Computed values

monoclinic Ga2O3, pair made of Fe at the Ga position and Zr at the Ga position, charge +1, spin 5/2, on the Ga site with 6 O at a mean 2.00 Å and the Ga site with 6 O at a mean 2.00 Å, about C1 symmetry, nucleus: Fe with 6 O at 1.92 to 2.18 Å, part of the defect and with the most spin by HSE06 hybrid DFT (remark: transition-metal guests' couplings missed their lab check; the orbital term is left out, and may be large) → principal ⁵⁷Fe hyperfine value (smallest in size) -20.8 MHz, principal ⁵⁷Fe hyperfine value (middle in size) -21.0 MHz, principal ⁵⁷Fe hyperfine value (largest in size) -21.0 MHz, core-polarization part of the isotropic ⁵⁷Fe hyperfine coupling -30.0 MHz